splitting of Ni(CO)<sub>3</sub>* into Ni(CO)<sub>2</sub>* and CO* on the (010) face of NiSi terminated by nickel and silicon (b the shortest axis, c the longest) / rev-vdW-DF2 (remark: this method puts whole depositions too far uphill) / energy of reaction with all species adsorbed separately -0.35 eV
interstitial O in amorphous In-Ga oxide (In:Ga = 2:1), charge -2, as an oxide ion, with O bonded to Ga at 1.91 Å, Ga at 1.95 Å, In at 2.17 Å / r2SCAN meta-GGA (remark: a learned potential made the glass) / highest local vibrational mode frequency of the defect (harmonic, frozen host) 621 cm^-1 / Bader charge on that O atom -1.32 e